[HISS] MoV3, film, in (100) orientation,, film thickness ~9 Å, {100}-oriented with respect to the parent cubic axes, Ta in place of the outermost V: average DOS within approximately ±0.2 eV of the Fermi level = 0.771 states/eV per atom
[SevenNet-l3i5 (machine-learned potential)] HfTeH2(11-20) slab (#160), 5.3 Å slab: surface energy per unit area = 0.46 J/m²
[DFT (PBEsol)] SnZrCa2S6(010) slab (#14), 10.5 Å slab: mean nearest-neighbour (NN) spacing = 2.514 Å, slab thickness between the outermost nuclei = 9.333 Å, minimum atomic pair distance r_min = 2.356 Å
[B1WC] Zn3MgSe2TeS (#8): calculated band gap Eg = 2.16 eV
[HSE06 hybrid DFT] RhNb (#123), vanadium substitutional on Nb, 1 out of 16: substitution energy = 0.00 eV
[r²SCAN+rVV10] Fe4Co (Fmmm), (001) surface, 9.9 Å film: average DOS within approximately ±0.2 eV of the Fermi level = 0.679 states/eV per atom, spin polarisation of the electronic states near the Fermi level = -60.80 %, largest atomic spin magnetic moment = 2.937 μB
[DFT-LDA] Ga4Al3As7 (C2), neutral Ga vacancy (site 1 of 2), 56-atom cell, from the pure elements (remark: doubtful: it includes the strain energy of another functional's geometry): formation energy E_f = 3.72 eV
[evGW0@r²SCAN] Cu2GaBSeS3 (Cc): calculated band gap Eg = 0.62 eV
[r2SCAN meta-GGA] Ag2CaSrAs2(11-20) slab (#164), 8.9 Å slab: surface energy per unit area = 0.80 J/m²
[HISS] ScYO4(010) slab (#8), 5.3 Å slab: electron affinity (EA) = 1.16 eV
[r2SCAN meta-GGA] Ti2InGa (P4/mmm), (110) surface, 4.1 Å film: average DOS within approximately ±0.2 eV of the Fermi level = 2.100 states/eV per atom
[r2SCAN meta-GGA] Al3Zr2(100) slab (#43), 9.6 Å slab: mean nearest-neighbour (NN) spacing = 2.727 Å, slab thickness between the outermost nuclei = 8.490 Å, minimum atomic pair distance r_min = 2.627 Å
[PET-OMat-S (machine-learned potential)] Zr4C2SbS (#187): stiffness matrix element C44 = 101.0 GPa, polycrystalline Poisson's ratio ν (Hill average) = 0.252, speed of sound (longitudinal, polycrystalline) = 6.147 km s⁻¹, aggregate shear-wave velocity VS = 3.539 km s⁻¹, Debye characteristic temperature from elastic data = 457.1 K
[AM05] MgHfPtPd (F-43m): average DOS within approximately ±0.4 eV of the Fermi level = 0.543 states/eV per atom
[r2SCAN meta-GGA] dihafnium silicide, film, in (10-10) orientation,, ~12 Å thick: work function Φ = 3.92 eV
[WC] HgZnSSe (P2221), (110) surface, 16.3 Å film: electron affinity (EA) = 4.73 eV